Simulation summary

Q: What does LAK ΔSCF on r2SCAN geometries give for a Ga atom (neighbours O at 1.89, 1.89, 1.90 and 2.16 Å; H at 1.69 Å; nearest metal Ga at 3.09 Å; 1.69 Å from the defect) at interstitial H (charge -1; as H on metal; nearest metals Ga at 1.7 Å, In at 2.2 Å, In at 2.8 Å, Ga at 2.9 Å and Ga at 3.1 Å) in non-crystalline In-Ga oxide of metal composition In:Ga = 2:1 (remark: not checked against measurements; a learned potential made the glass; the structure isn't a minimum in HSE06; usually not the lowest form at this charge; without the cell's charged background, about 0.2 eV higher per unit of positive charge)?
A: The Ga 2p chemical shift in binding energy, referenced to the average of all Ga sites in the defect-free film is -0.38 eV.

Q: What does r2SCAN meta-GGA give for an In atom (bonded to 5 O at 2.04 to 2.36 Å) in non-crystalline In-Ga oxide of metal composition In:Ga = 1:1 (defect-free, quenched sample 6) (remark: such values missed their lab check, which had only other elements; a learned potential made the glass; the sign means little, as η is near 1)?
A: The indium-115 quadrupolar coupling C_Q is 261 MHz and the EFG asymmetry parameter η is 0.93.

Task: estimate the transition-state theory on PBEsol with r2SCAN+rVV10's prefactor result for a single Au adatom on 3% biaxially tensile-strained Ag(111) (remark: not checked against measurements).
Answer: single-path hopping rate in the most favourable direction at 25 °C 2.9e+10 s⁻¹ and single-path hopping rate in the most favourable direction at 100 °C 6.2e+10 s⁻¹

Q: What does PBEsol with a finer k-mesh on r2SCAN+rVV10 geometries give for the Pt(111)/w-AlN(0001)/Pt(111) capacitor in short circuit (8 cation planes thick, fcc Pt strained to fit the film, abrupt single-domain model, with 1 N removed and 1 O added for each outermost cation at its top interface) (remark: not checked against measurements; an electrode reconstructed)?
A: The energy difference between polarization states (up minus down) is 1.10 J m⁻².

Q: What does r2SCAN meta-GGA give for B on Ga's site next to interstitial Li in wurtzite GaN [P63mc] (charge +1, Cs symmetry, local vibrational mode: the 3rd highest of 9, in a phonon gap) (remark: its lab check passed, but had no case like this)?
A: The harmonic vibrational wavenumber is 516 cm-1, the harmonic frequency with ⁶Li replacing ⁷Li at the defect's Li site is 517 cm-1 and the ω_harm (defect B: ¹¹B → ¹⁰B) is 519 cm-1.

Task: estimate the DD-PBE0 on HSE06 geometries result for the Hf_Si–Sn_Si center in alpha-quartz SiO₂ [P3₂21, trigonal] (charge -1, spin 1/2, about C1 symmetry) (remark: a lower, rearranged state exists).
Answer: net spin magnetization summed over all Hf sites 0.00 electrons, net spin magnetization summed over all O sites 0.51 electrons, net spin magnetization summed over all Si sites 0.01 electrons and net spin magnetization summed over all Sn sites 0.48 electrons

Q: What does HSE06 on r2SCAN geometries give for the recoil ejection of HfF5 from the surface of a-HfO₂, initially bare, with O swapped for 2 F at 7.5 nm⁻² (kick along the outward normal to the group HfF5 as a whole with ligands that it shared with its neighbours, which has 2 Hf-F and 4 F-Hf bonds to the surface and whose Hf lies 1.82 Å below the highest atom, 1.19 nm² cell at 0 K) (remark: not checked against measurements; a learned potential made the glass)?
A: The unrelaxed removal energy of neutral HfF₅ (all atoms fixed) is 14.47 eV.

Q: What does HSE06 on r2SCAN geometries give for MgZnO₂ (Pmc21) with In replacing 6.25% of the Zn atoms, i.e. 1.3×10²¹ In atoms per cm³ (ordered alloy, periodic array of neutral dopants, at the undoped r2SCAN lattice, no spin-orbit coupling) (remark: not checked against measurements)?
A: The Ω_cell × rms electron–dopant matrix element M_kk′ for k and k′ 0.74 Å⁻¹ apart at 1.26 eV from the band edge is 190 eV Å³.

Q: What does r2SCAN + T-matrix and Boltzmann transport give for the Sb_Ga defect in ZnInGaO₄ [R3m, rhombohedral] (ordered model, charge +2, no free-carrier scattering, 1e20 defects/cm³) (remark: this method missed its lab check on dopants that give free carriers; the defect's scattering is probably a little low; the real, disordered material conducts heat much less well)?
A: The c-axis lattice thermal conductivity κ_L at room temperature is 16.1 W/(m·K).

Task: estimate the TASK result for a Si dangling bond (backed by three O) with added S near the interface of SiO2 on Si0.75Ge0.25(110) strained to Si (4.3 Å into the amorphous SiO2 from interface 2) (remark: one site in one model; shallow levels aren't counted; a lower structure may be missing).
Answer: stable charge state q for E_F anywhere in the Si₀.₇₅Ge₀.₂₅ band gap -1 e

Q: What does r2SCAN ΔSCF on r2SCAN+rVV10 geometries give for a surface O atom (bonded to H and 2 Zr, and to Ti of the adsorbate; 0.1 Å above the adsorbate-free surface's top heavy atom) beside the adsorbed product of the step O-H* + Ti(OiPr)4 → O-Ti(OiPr)3* + iPrOH on OH-terminated m-ZrO₂(001) (7.5 bridging OH nm⁻²) (coverage 0.93 per nm²) (remark: its lab check passed, but had no case like this; the product may have lower forms)?
A: The O 1s core-level binding energy (CLBE, from the surface's pre-adsorption vacuum level, aligned to one measured peak) is 536.99 eV, the O 1s CLS relative to the substrate component is 1.97 eV, the ΔBE_initial(O 1s) vs. substrate peak is 0.97 eV and the final-state contribution to the O 1s core-level shift relative to the substrate peak is 1.00 eV.

Q: What does r2SCAN+rVV10 give for zinc- and germanium-codoped wurtzite GaN, with 12.5% and 12.5% of cation sites occupied, respectively (stress-free, one quasi-random Ga36Zn6Ge6N48 cell)?
A: The mean Ga charge state from Bader partitioning, positive for electron loss is 1.67 e, the mean Ge charge state from Bader partitioning, positive for electron loss is 2.07 e, the mean Zn charge state from Bader partitioning, positive for electron loss is 1.12 e and the mean N charge state from Bader partitioning, positive for electron loss is -1.65 e.